DFT results

cubic Sc2O3, Sn substitutional on Sc, site 8a, first coordination shell 6 × O, average site–O distance 2.12 Å
functional: HSE06
remark: the host's gap may be too narrow; this method missed its lab check
transition level above valence band (+1/-1): 4.43 eV
transition level below conduction band (+1/-1): 1.28 eV